## the aqueous conversion of [Ga(C4H4O4)(H2O)5]⁺ (octahedral, singlet, ligand bound by 1 carboxyl O) to [Ga(C4H5O4)(OH)(H2O)4]⁺ (octahedral, singlet, ligand bound by 1 carboxyl O, protonated at carboxyl O), balanced by liquid water; ligand, in any protonation state: succinate
PBE0-D3(BJ)/SMD//B3LYP-D4 with no outer waters results
remark: not checked against measurements
standard Gibbs energy change at 25 °C: -7.0 kJ/mol

## aqueous conversion of [Sn(C3H4N2)(H2O)3]²⁺ (distorted seesaw, singlet, ligand bound by 1 ring N, protonated at ring N) to [Sn(C3H4N2)(H2O)5]²⁺ (pentagonal pyramidal, singlet, ligand bound by 1 ring N, protonated at ring N), balanced by liquid water; ligand, in any protonation state: imidazole
LC-ωPBE-D3(BJ)/SMD//B3LYP-D4 with no outer waters results
remark: not checked against measurements
standard Gibbs energy change at 25 °C: 23.6 kJ/mol

## the aqueous conversion of [Zn(C2H2O2S)(H2O)4] (octahedral, singlet, ligand bound by 1 carboxyl O and 1 thiol S) to [Zn(C2H2O2S)(H2O)3] (trigonal bipyramidal, singlet, ligand bound by 1 carboxyl O and 1 thiol S), balanced by liquid water; ligand, in any protonation state: thioglycolate
PBE0-D3(BJ)/SMD//B3LYP-D4 with no outer waters results
remark: not checked against measurements
standard Gibbs energy change at 25 °C: -13.4 kJ/mol

## the aqueous conversion of [Ni(OH)3(H2O)3] (octahedral, doublet) to [Ni(OH)3(H2O)2] (square pyramidal, doublet), balanced by liquid water
r2SCAN-D4/SMD//B3LYP-D4 with no outer waters results
remark: not checked against measurements
standard Gibbs energy change at 25 °C: 5.3 kJ/mol

## aqueous conversion of [Y(NH3)(H2O)7]³⁺ (square antiprismatic, singlet) to [Y(NH3)(H2O)8]³⁺ (capped square antiprismatic, singlet), balanced by liquid water
ωB97M-V/SMD//B3LYP-D4 with 12 explicit outer waters and a learned potential's vibrations results
remark: not checked against measurements; unsure by about 10 kJ/mol
standard Gibbs energy change at 25 °C: 15.0 kJ/mol

## aqueous conversion of [In(H2PO4)2(H2O)4]⁺ (octahedral, singlet, ligand bound by 2 phosphoryl O, protonated at phosphoryl O ×4) to [In(H2PO4)2(H2O)5]⁺ (capped trigonal prismatic, singlet, ligand bound by 2 phosphoryl O, protonated at phosphoryl O ×4), balanced by liquid water; ligand, in any protonation state: phosphate
ωB97M-V/SMD//B3LYP-D4 with 12 explicit outer waters and a learned potential's vibrations results
remark: not checked against measurements; unsure by about 10 kJ/mol
standard Gibbs energy change at 25 °C: 21.0 kJ/mol

## aqueous conversion of [Mn(OH)(H2O)5]⁺ (octahedral, sextet) to [Mn(OH)(H2O)4]⁺ (trigonal bipyramidal, sextet), balanced by liquid water
ωB97M-V/SMD//B3LYP-D4 with no outer waters results
remark: not checked against measurements
standard Gibbs energy change at 25 °C: 6.7 kJ/mol

## aqueous conversion of [TiO(NO3)(OH)(H2O)3] (distorted octahedral, singlet, ligand bound by 1 O) to [TiO(NO3)(OH)(H2O)2] (octahedral, singlet, ligand bound by 2 O), balanced by liquid water; ligand, in any protonation state: nitrate
LC-ωPBE-D3(BJ)/SMD//B3LYP-D4 with no outer waters results
remark: not checked against measurements
standard Gibbs energy change at 25 °C: -6.2 kJ/mol

## aqueous conversion of [HfCl(OH)2(H2O)4]⁺ (pentagonal bipyramidal, singlet) to [HfCl(OH)2(H2O)3]⁺ (octahedral, singlet), balanced by liquid water
ωB97M-V/SMD//B3LYP-D4 with no outer waters results
remark: not checked against measurements
standard Gibbs energy change at 25 °C: -9.8 kJ/mol

## the aqueous conversion of [In(NH2OH)2(H2O)4]³⁺ (octahedral, singlet, ligand bound by 2 O on N, protonated at amine N ×2) to [In(NH2OH)2(H2O)5]³⁺ (capped octahedral, singlet, ligand bound by 2 O on N, protonated at amine N ×2), balanced by liquid water; ligand, in any protonation state: hydroxylamine
LC-ωPBE-D3(BJ)/SMD//B3LYP-D4 with no outer waters results
remark: not checked against measurements
standard Gibbs energy change at 25 °C: 23.3 kJ/mol

## aqueous conversion of [Cu(C7H3NO4)(H2O)]⁻ (distorted T-shaped, singlet, ligand bound by 1 carboxyl O and 1 ring N) to [Cu(C7H3NO4)(H2O)]⁻ (square planar, singlet, ligand bound by 2 carboxyl O and 1 ring N), ligand, in any protonation state: dipicolinate
ωB97M-V/SMD//B3LYP-D4 with no outer waters results
remark: not checked against measurements
standard Gibbs energy change at 25 °C: -2.3 kJ/mol

## aqueous conversion of [Pb(C2H2N3)(H2O)3]⁺ (distorted seesaw, singlet, ligand bound by 1 ring N) to [Pb(C2H3N3)(OH)(H2O)]⁺ (trigonal pyramidal, singlet, ligand bound by 1 ring N, protonated at ring N), balanced by liquid water; ligand, in any protonation state: 1,2,4-triazole
PBE0-D3(BJ)/SMD//B3LYP-D4 with no outer waters results
remark: not checked against measurements
standard Gibbs energy change at 25 °C: 5.8 kJ/mol

## aqueous conversion of [Sr(OH)2(H2O)6] (distorted square antiprismatic, singlet) to [Sr(OH)2(H2O)5] (capped trigonal prismatic, singlet), balanced by liquid water
PBE0-D3(BJ)/SMD//B3LYP-D4 with no outer waters results
remark: not checked against measurements
standard Gibbs energy change at 25 °C: -3.1 kJ/mol

## aqueous conversion of [WO(HO2)(O2)2(H2O)]⁻ (distorted pentagonal bipyramidal, singlet, ligand bound by 5 O, protonated at O) to [WO(HO2)(O2)2]⁻ (pentagonal pyramidal, singlet, ligand bound by 5 O, protonated at O), balanced by liquid water; ligand, in any protonation state: peroxide
PBE0-D3(BJ)/SMD//B3LYP-D4 with no outer waters results
remark: not checked against measurements; a structure keeps a stray imaginary mode
standard Gibbs energy change at 25 °C: -8.2 kJ/mol

## aqueous conversion of [CrCl2(H2O)3] (square pyramidal, quintet) to [CrCl2(H2O)4] (octahedral, quintet), balanced by liquid water
r2SCAN-D4/SMD//B3LYP-D4 with no outer waters results
remark: not checked against measurements
standard Gibbs energy change at 25 °C: 12.8 kJ/mol

## aqueous conversion of [Fe(C2H3O2)(OH)(H2O)4]⁺ (octahedral, sextet, ligand bound by 1 carboxyl O) to [Fe(C2H3O2)(OH)(H2O)3]⁺ (octahedral, sextet, ligand bound by 2 carboxyl O), balanced by liquid water; ligand, in any protonation state: acetate
ωB97M-V/SMD//B3LYP-D4 with 12 explicit outer waters and a learned potential's vibrations results
remark: not checked against measurements; unsure by about 10 kJ/mol
standard Gibbs energy change at 25 °C: 6.0 kJ/mol